With DFT (LDA), we obtain for GaGe$_{2}$BiSe$_{5}$ (space group P3m1, no. 156) a density of states within about 0.2 eV of the Fermi level of 0.298 states/eV per atom.
Calculations on PdAuSn$_{8}$ (space group C222, no. 21) (+2% (001) biaxial strain) with DFT (PBE) (remark: doubtful: the k-mesh, or the interpolation on it, may be too coarse) yield a density of states within about 0.2 eV of the Fermi level of 0.488 states/eV per atom.
With MS2, we obtain for β-LiAl (space group Fd$\bar{3}$m, no. 227) (pressure: 12 GPa) a density of states within about 0.2 eV of the Fermi level of 0.080 states/eV per atom.
Calculations on alpha-MoB$_{2}$ (space group P6/mmm, no. 191) (-3% (0001) biaxial strain) with DFT (PBEsol) yield a density of states within about 0.2 eV of the Fermi level of 0.485 states/eV per atom, a mean Fermi velocity of 6.492 10⁵ m/s, an energy relative to the unstrained cell of 28.15 meV/atom and a mean in-plane stress, positive in tension of -18.77 GPa.
Calculations on CeN (space group Fm-3m) with LDA (VWN)+SOC (remark: doubtful) yield a density of states within about 0.2 eV of the Fermi level of 1.492 states/eV per atom.
Calculations on NbAl$_{2}$ (space group I4/mmm, no. 139) with DFT (PBE) yield a density of states within about 0.2 eV of the Fermi level of 0.722 states/eV per atom and a mean Fermi velocity of 4.467 10⁵ m/s.
Calculations on Ge$_{5}$C$_{3}$ (space group P3m1, no. 156) with DFT (PBEsol) yield a density of states within about 0.2 eV of the Fermi level of 0.298 states/eV per atom.
With DFT (PBEsol), we obtain for YCu2Ge2 (space group I4/mmm) a density of states within about 0.2 eV of the Fermi level of 0.226 states/eV per atom.